Calculated properties

At the HSE level, the (110) face of RhNiCuGa (space group No. 216) (d_slab = 6.1 Å) shows a density of states within about 0.2 eV of the Fermi level of 0.442 states/eV per atom. At the HSE level, the (10-10) surface of Ba3MnSb2O6 (space group P-3m1) (15.0 Å film) shows a density of states within about 0.2 eV of the Fermi level of 0.107 states/eV per atom, a spin polarisation near the Fermi level of 6.42 % and a largest spin moment on one atom of 4.199 μB. At the HSE03 level, the (11-20) surface of In5Te2SeS2 (space group R-3m) (8.3 Å film) shows a density of states within about 0.2 eV of the Fermi level of 0.322 states/eV per atom. At the SOGGA level, a (100) thin film of Zr4N5 (~11 Å thick) shows a density of states within about 0.2 eV of the Fermi level of 0.155 states/eV per atom. According to HISS, the (110) face of CaCuO2 (space group No. 65) (d_slab = 18.9 Å) has a density of states within about 0.2 eV of the Fermi level of 0.150 states/eV per atom. According to r²SCAN, the (010) face of NbWMo4 (space group No. 35) (d_slab = 8.9 Å) has a density of states within about 0.2 eV of the Fermi level of 0.786 states/eV per atom. At the GGA-PBEsol level, a (100) thin film of La2Pd2Ge (thickness: approx. 11 Å, indexing: ordered cell) shows a density of states within about 0.2 eV of the Fermi level of 0.545 states/eV per atom. At the HSE level, the (110) face of Co3Ga2Al (space group No. 123) (d_slab = 6.0 Å) shows a density of states within about 0.2 eV of the Fermi level of 0.367 states/eV per atom.